Computed values

Ba3HfO9Ti2 (space group Cmmm) | MACE-MPA-0 (machine-learned potential) | heat of formation: -3.31 eV per atom
IK3S (space group R3) | PBE+D3(BJ) | lowest q = 0 optical phonon frequency ν_opt (minus sign if imaginary): 30.60 cm^-1
lutetium nickel borocarbide (LuNi2B2C) (space group I4/mmm), P = 6 GPa | PBE | density of states within about 0.2 eV of the Fermi energy: 0.482 states/eV per atom
La2SSe2 (space group P-6m2), -1.5% biaxial (10-10) strain at constant perpendicular cell length | PBE+D4 | strain-induced change in total energy: 5.537 meV/atom | mean in-plane stress σ_∥ (positive = tensile): -1.786 GPa
Al2BaNb2O12Pb3 (space group I4mm) | SevenNet-0 (machine-learned potential) | heat of formation: -2.31 eV per atom
GeSi7 (space group C2/m), -1.5% (010) biaxial strain | r2SCAN | strain-induced change in total energy: 6.441 meV/atom | mean in-plane stress σ_∥ (positive = tensile): -3.373 GPa
B2NP (space group P3m1) | PBE+D3(BJ) | lattice parameter a: 2.686 angstrom | c: 18.87 angstrom | crystal density: 2.815 g/cm³ | mean nearest-neighbour distance: 1.685 angstrom | shortest B–neighbor distance in the first coordination shell: 1.535 angstrom | longest B–neighbour distance in the first coordination sphere: 1.903 angstrom
MoS2Te2W (space group P-6m2) | rev-vdW-DF2 | lattice parameter a: 3.351 angstrom | c: 13.25 angstrom | crystal density: 7.719 g/cm³ | mean nearest-neighbour distance: 2.585 angstrom | shortest Mo–neighbor distance in the first coordination shell: 2.458 angstrom | longest Mo–neighbour distance in the first coordination sphere: 2.458 angstrom
AlCNi3 (space group Pm-3m) | MACE-MPA-0 (machine-learned potential) | lowest q = 0 optical phonon frequency ν_opt (minus sign if imaginary): 54.37 cm^-1
AlGa2InO6 (space group R3), +1% [1-100] uniaxial strain, lateral dimensions fixed | SCAN | electron effective mass: 0.26 m₀
Hf7N8Zr (space group P-6m2), +1% (10-10) biaxial strain | PBEsol | density of states within about 0.4 eV of the Fermi energy: 0.249 states/eV per atom | strain-induced change in total energy: 4.245 meV/atom | mean in-plane stress σ_∥ (positive = tensile): 5.991 GPa
S5Se3W4 (space group P3m1), -1.5% (0001) biaxial strain | PBE0@PBE | theoretical band gap: 1.87 eV
Mo3Te8W (space group Pmm2), -1% [001] uniaxial strain | rev-vdW-DF2 | mean atomic volume: 25.2 Å^3/atom
Cu6TaW (space group P-6m2) | PET-OMat-S (machine-learned potential) | heat of formation: 0.29 eV per atom
NbO5Ta (space group Cmcm) | PBEsol | electron effective mass: 0.39 m₀
BFeNb (space group P-62m) | PBEsol (remark: doubtful) | largest local spin magnetic moment μ_spin: 0.004 μB